Calculated properties

| Formula | Symmetry | Theory | ω_max(Γ) of the simulation cell [cm-1] |
|---|---|---|---|
| SrTiO3 (strontium titanate) | R3m | DFT-PBEsol | 831.2 |
| K2PbO3 (potassium plumbate) | Cmcm | SevenNet-0 (machine-learned potential) | 569.4 |